DFT-r2SCAN predicts that an O atom (bonded to 2 In, 1 Ga and 1 Zn; to 1 In, 1 Ga and 1 Zn without the defect; 3.80 Å from the defect) at interstitial H (charge -1; as H on metal; nearest metals Zn at 1.6 Å, Zn at 1.8 Å, In at 2.7 Å, Zn at 3.2 Å and Zn at 3.6 Å) in melt-quenched amorphous InGaZnO4 (quench rate 270 K/ps) (remark: not checked against measurements; a learned potential made the glass; the structure isn't a minimum in HSE06; usually not the lowest form at this charge; without the cell's charged background, about 0.2 eV higher per unit of positive charge; with the core hole its sign may differ) has an initial-state ΔBE(O 1s) vs. the O mean in the defect-free film of 0.07 eV and a defect-induced initial-state shift in the O 1s binding energy of the same atom of -0.04 eV.